{"formula": "CuAgAl12", "sg": "C2/m", "xc": "GAM", "remark": "doubtful: it includes the strain energy of another functional's geometry", "excess enthalpy over a mechanical mixture of R-3m AgAl6 and R-3m CuAl6 [meV per atom]": 4.387}